{"compound": "diamond (C)", "system": "substitutional Mo dopant (MoC), neutral charge state, spin magnetic moment 2 μB", "method": "DFT-PBEsol", "remark": "from a small supercell, whose images affect the defect strongly", "on-site force constant of Mo (in any direction) [eV/Å²]": 39.9}
{"compound": "α-cristobalite SiO2(101) with 4.9 single silanols per nm²", "system": "band of the rock of CH3 bonded to N (the 2nd highest in wavenumber of 3 such; one mode per cell) at the reacting site after the step O-Hf(C5H5)(NMe2)2* → O-HfH(C5H5)(NMe2)* + MeN=CH2 (earlier: HfCp(NMe2)3 binds at O-H and loses NMe2 as HNMe2), 1.6 nm² cell", "method": "DFT-PBEsol", "remark": "not checked against measurements; the product may have lower forms", "infrared intensity (per cell, field normal to the surface) [km/mol]": 0.0}
{"compound": "conversion of adsorbed Ir(CH2CHCH2)3 and adsorbed oxygen into adsorbed Ir(CH2CHCH2)2(CH2CHCH) and adsorbed OH on Ir(211)", "method": "optB88-vdW//rev-vdW-DF2", "remark": "this method puts whole depositions too far uphill", "reaction energy (each species adsorbed separately) [eV]": -0.49}
{"compound": "Ge(110) covered with hydrogen except at the reacting site", "system": "band of the symmetric Ge-H stretch of GeH3 bonded to Ge (one mode per cell) at the reacting site before the step GeH3* → GeH* + H2(g) (at two bonded surface atoms (Ge-GeH3 and Ge-H)), slab model with a cell area of 1.4 nm²", "method": "rev-vdW-DF2", "remark": "not checked against measurements", "infrared intensity (per cell, field normal to the surface) [km/mol]": 44}
{"compound": "clean (010)-oriented NiSi surface (Pnma convention, b shorter than a and c)", "system": "surface Ni atom (bonded to 4 Si, and to P of the adsorbate; 0.2 Å above the adsorbate-free surface's top heavy atom) beside intact adsorbed PH3, surface coverage 0.89 nm⁻²", "method": "RPBE ΔSCF on r2SCAN+rVV10 geometries", "remark": "its lab check passed, but had no case like this; the thin slab distorts; the surface is metastable, as it has a lower form; at best metastable, as a reacted form is lower", "core-level Ni 2p3/2 binding-energy shift (relative to the substrate's own line) [eV]": -0.38}
{"compound": "He + Te system (two neutral atoms in free space)", "system": "lowest state found, referenced to the free atoms", "method": "scalar-relativistic MP2", "remark": "not checked against measurements", "interaction energy (2.4 Å apart) [eV]": 0.341, "interaction energy (2.6 Å apart) [eV]": 0.175, "interaction energy (2.8 Å apart) [eV]": 0.085, "interaction energy (3 Å apart) [eV]": 0.039}
{"compound": "amorphous InGaZnO4 with an O vacancy, quenched at a rate of 3 K/ps", "system": "168-atom cell, configuration 7", "method": "DD-PBE0", "remark": "a learned potential made the glass; not checked against measurements", "long-range migration barrier from the deepest site (charge +2) [eV]": 1.41}
{"compound": "bare Mo(110)", "system": "reaction [C4H4N]* + MoO2Cl2 → Cl* + [C4H4N]MoO2Cl* at a full inhibitor layer of pyrrole (bound by pyrrole → C4H4N* + ½ H2; 4.6 per nm²), 1.54 nm² cell", "method": "rev-vdW-DF2//r2SCAN+rVV10", "remark": "not checked against measurements", "reaction energy (from the separated reactants to the adsorbed products) [eV]": -0.34}
{"compound": "aqueous-phase silicon–germanium bond oxidation of Si(OSiH3)3-GeH3 (a model cluster for SiGe covered by its native oxide) with H2O2 as the oxidant", "system": "3 more waters included explicitly, 1 mol dm⁻³ etchant, oxidation proceeds stepwise", "method": "LC-ωPBE-D3(BJ)/SMD//B3LYP-D4", "remark": "this method missed its lab check; ωB97M-V's barriers for Ge and SiGe are far above those from measured etch rates", "Gibbs energy barrier at 25 °C (largest rise from the reactants or any minimum reached first) [kJ/mol]": 115.6, "log10 of the Eyring rate per bond in s⁻¹ (25 °C, 1 mol/L of etchant)": -7.5}
{"compound": "amorphous In2O3", "system": "metal with the most spin at an O vacancy (charge +1)", "method": "DFT-r2SCAN", "remark": "not checked against measurements; a learned potential made the glass; this method's Ga and In couplings were 30 to 70% too small in two measured radicals; the isotropic part lacks core polarization; such forms are almost never the stable ones; most sites may ionize in a larger cell", "isotropic ¹¹⁵In hyperfine coupling (mean over 6 sites where that is In) [MHz]": 2450, "isotropic ¹¹⁵In hyperfine coupling (lowest of 6 sites where that is In) [MHz]": 1735, "isotropic ¹¹⁵In hyperfine coupling (highest of 6 sites where that is In) [MHz]": 3465, "scatter (1σ) of the isotropic ¹¹⁵In hyperfine coupling (over 6 sites where that is In) [MHz]": 745}
{"compound": "NiAl", "space_group": "Pm-3m", "system": "(5 -1 1) free surface, unreconstructed, vicinal to Al-ended (100), second lowest-energy edge termination in PBEsol at midway chemical potentials, whose least coordinated atom is Al with 6 neighbours, stoichiometric", "method": "LDA on rescaled PBEsol geometries", "remark": "not checked against measurements", "surface energy (chemical potentials midway between the pure elements' limits) [J/m2]": 2.3}
{"compound": "SiMe3Cl adsorbed on bare α-MoO3(010)", "system": "coverage 0.77 per nm², reacted: split into SiC2H6Cl (on O) and CH3O (with O from the surface, unbound), 1 Si-C bond opened", "method": "r2SCAN+rVV10", "remark": "not checked against measurements; other products may be lower", "reactive adsorption energy from the gas (negative if exothermic) [eV]": -0.61}
{"compound": "amorphous Si2N2O surface terminated with 1.7 NH2, 3.4 OH and 3.4 NH groups per nm²", "system": "band of the Si-N stretch of NH2 bonded to Si (mixed with the motion of the slab's own bonds; antisymmetric Si-N stretch of NH bonded to two Si; 3 modes per cell), slab model with a cell area of 1.2 nm²", "method": "DFT-PBEsol", "remark": "not checked against measurements; one small patch, and a learned potential made the glass; rough, from few k-points", "infrared intensity (per cell, summed over both in-plane directions) [km/mol]": 450}
{"compound": "bare, unpassivated (-111) surface of the monoclinic polymorph of ZrO2", "system": "Cl atom (in Cl3Si; bonded to Si, and to Zr of the surface; one of 2 alike) of reacted SiCl4 (split into Cl3Si (on O and Zr) and Cl (on Zr)), surface coverage 0.75 nm⁻²", "method": "HSE06 ΔSCF on r2SCAN+rVV10 geometries", "remark": "not checked against measurements; other products may be lower", "core-level Cl 2p3/2 binding-energy shift (relative to Cl bonded to Si in gaseous SiCl4) [eV]": -1.09}
{"compound": "vapor-phase ligand metathesis of MoI4 with Si2H6 giving MoHI3 and SiH3SiH2I", "method": "PW6B95-D3(BJ)//ωB97X-D3(BJ) (ωB97X-V for some structures)", "remark": "not checked against measurements; the saddle lies below the separated products", "activation enthalpy at 298 K (from separated reactants, triplet path) [kJ/mol]": 57.6}
{"compound": "180° domain wall parallel to (21-30) in MgTe (wurtzite, P6_3mc)", "system": "IDB* model, kink interval 2½ cells, step mechanism: kink motion", "method": "r2SCAN+rVV10", "mean bond length of Mg (inside a domain) [Å]": 2.789, "mean bond length of Mg (at the wall) [Å]": 2.788, "mean bond length of Mg (at the moving wall's transition state) [Å]": 2.782}
{"compound": "amorphous oxide with a metal composition of In:Ga:Zn = 3:1:2", "system": "O atom (bonded to 2 In and 1 Zn; 3.60 Å from the defect) at an O vacancy (charge 0; the missing O was bonded to 1 In, 1 Ga and 2 Zn; nearest metals Ga at 1.8 Å, Zn at 1.9 Å, Zn at 2.4 Å, In at 2.5 Å and In at 3.4 Å)", "method": "DFT-r2SCAN", "remark": "not checked against measurements; a learned potential made the glass; with the core hole its sign may differ", "initial-state O 1s binding-energy shift (relative to its element's mean in the defect-free film) [eV]": 0.00, "initial-state O 1s binding-energy shift (relative to the same atom without the defect) [eV]": -0.10}
{"compound": "N on O's site in amorphous In-Ga oxide (In:Ga = 2:1)", "system": "at an O site originally bonded to Ga at 1.90 Å, In at 2.14 Å, In at 2.20 Å, In at 2.43 Å", "method": "DFT-HSE06", "remark": "a learned potential made the glass; not checked against measurements, and a related check on crystals missed; the RPA puts such levels lower in energy; one site in one model", "transition level below conduction band (+1/-1) [eV]": 0.58}
{"compound": "SiO2 on (110) silicon (model 2)", "system": "Si atom (bonded to 4 O at 1.61 to 1.63 Å; 0.4 Å into the amorphous SiO2 from the interface) in a stack", "method": "DFT-HSE06", "remark": "one small model of the interface", "intrinsic-atomic-orbital (IAO) charge of Si (ground state) [e]": 1.82}
{"compound": "wurtzite GaN", "system": "interstitial Ar (Ar(i))", "method": "r2SCAN with HSE06 band edges", "remark": "the carriers may be the host's own; a lower state may be missing; such peaks were too low in GaN", "emission peak if radiative (electron capture at charge +1) [eV]": 0.82}
{"compound": "EtOH adsorbed on bare MgO(100)", "system": "adsorbed without dissociation, 0.71/nm²", "method": "ωB97M-V//r2SCAN+rVV10", "adsorption energy (negative if bound) [eV]": -0.74}
{"compound": "reaction Mo((CH3)3CN)2(HN(CH3)2)(N(CH3)2)(NH)* → Mo((CH3)3CN)2(N(CH3)2)(NH)* + HN(CH3)2* on Mo/N-terminated β-Mo2N(001)", "method": "harmonic transition-state theory on rev-vdW-DF2", "remark": "this method missed its lab check on barriers; the program warned about an electronic state", "log10 of the backward rate constant in s⁻¹ (300 °C, per site at unit coverages)": -3.8}
{"compound": "NbAs", "space_group": "I4_1md", "system": "substrate-free layer, 1.77 nm thick, parallel to the (001) plane, 12 atomic layers thick, inequivalent surfaces, Nb-terminated top covered by an ordered oxygen overlayer at 8.3 atoms nm⁻²", "method": "PBEsol on rescaled r2SCAN geometries", "remark": "not checked against measurements", "adsorption energy per O atom (against ½ O2, negative if bound, without zero-point energy) [eV]": -4.14}
{"compound": "amorphous oxide with a metal composition of In:Ga:Zn = 3:1:1", "system": "In atom (bonded to 6 O; 2.89 Å from the defect) at interstitial H (charge +1; as a hydroxyl; nearest metals In at 2.4 Å, In at 2.8 Å, Zn at 2.8 Å, In at 2.8 Å and In at 2.9 Å)", "method": "HSE06 on r2SCAN geometries", "remark": "such values missed their lab check, which had only other elements; a learned potential made the glass", "quadrupole coupling C_Q of ¹¹⁵In [MHz]": 173}
{"compound": "shorted BaTiO3 FeCAP (P4mm phase, (001) orientation) with SrO-terminated SrRuO3(001) on both sides", "system": "tFE = 17 cation layers, TiO2-terminated, film strain εxx = εyy = -2.2%, cubic perovskite SrRuO3 strained to the FE lattice, sharp interfaces, single domain", "method": "r2SCAN+rVV10", "remark": "the same calculation in HSE06 missed its lab check; sensitive to spin; a band edge is near the Fermi level in r2SCAN+rVV10, so carriers may spill into the film", "electron barrier (interface that the polarization points away from) [eV]": 1.39, "electron barrier (interface that the polarization points toward) [eV]": 0.11, "hole barrier (interface that the polarization points away from) [eV]": 0.88, "hole barrier (interface that the polarization points toward) [eV]": 2.16}
{"compound": "gaseous GeCl3Br", "system": "name: bromotrichlorogermane", "method": "binary-encounter-Bethe (BEB) theory on Hartree-Fock orbitals with an ωB97M-V threshold", "remark": "not checked against measurements", "total electron-impact ionization cross section at 12 eV [Å²]": 0.172, "total electron-impact ionization cross section at 15 eV [Å²]": 1.69, "total electron-impact ionization cross section at 20 eV [Å²]": 5.54, "total electron-impact ionization cross section at 30 eV [Å²]": 10.6, "total electron-impact ionization cross section at 50 eV [Å²]": 14.6, "total electron-impact ionization cross section at 70 eV [Å²]": 15.2}
{"compound": "surface reaction Ti(NH)Cl(ads) → Ti(HCl)N(ads) on TiN(100) with N/Ti termination", "method": "harmonic transition-state theory on r2SCAN+rVV10//rev-vdW-DF2", "remark": "the same calculation in rev-vdW-DF2 missed its lab check on barriers; probably too high; no saddle, and the path may rise further; a reactant or product has no intact minimum", "log10 of the forward rate constant in s⁻¹ (200 °C)": -19.3, "log10 of the forward rate constant in s⁻¹ (300 °C)": -13.4, "log10 of the forward rate constant in s⁻¹ (400 °C)": -9.3}
{"compound": "reaction 3 MoCl4(g) + SiHCl3(g) + 7 H2(g) → Mo3Si(s) + 15 HCl(g)", "method": "ωB97M(2) with measured sublimation enthalpies and rev-vdW-DF2's formation energy of the solid", "remark": "the same calculation in ωB97M-V missed its lab check", "reaction enthalpy at 298 K [eV]": -0.12}
{"compound": "amorphous oxide with a metal composition of In:Ga:Zn = 1:2:1", "system": "O atom (bonded to 3 Ga at 1.85 to 1.95 Å), defect-free, melt-quenched sample 4", "method": "LAK on r2SCAN geometries", "remark": "such values missed their lab check; a learned potential made the glass", "quadrupole coupling C_Q of ¹⁷O [MHz]": 5.66}
{"compound": "gas-phase silylation Ir(acac)(CO)2 + SiHCl3 → Ir(SiCl3)(CO)2 + Hacac", "system": "Hacac: acetylacetone (enol), acac: acetylacetonate", "method": "PBE0-D3(BJ)//ωB97X-D3(BJ)", "remark": "not checked against measurements", "reaction enthalpy at 298 K [kJ/mol]": 96.3}
{"compound": "C substituting for Si at the Σ9 (221)[1-10] symmetric tilt grain boundary in fluorite CoSi2", "system": "one segregated atom for every 1.27 nm² of boundary", "method": "DFT-r2SCAN", "remark": "not checked against measurements", "Rice-Wang change in the work of separation per solute atom (negative if embrittling) (solute at its most stable site on either fracture surface) [eV]": -0.02, "change in the work of separation per area (solute at its most stable site on either fracture surface) [J/m²]": 0.00, "free-surface segregation energy from a substitutional site in bulk CoSi2 (negative if bound) (solute at its most stable site on either fracture surface) [eV]": -1.26}
{"compound": "HfZrO4", "space_group": "Pc", "system": "Hf-site Si (SiHf), polar orthorhombic phase, Hf and Zr in alternate (001) planes, charge -1, spin 1/2, about C1 symmetry, nucleus: Si with 3 O at 1.67 to 1.70 Å, part of the defect and with the most spin", "method": "r2SCAN on HSE06 geometries", "net spin on the atom (in its Voronoi cell) [electrons]": 0.599}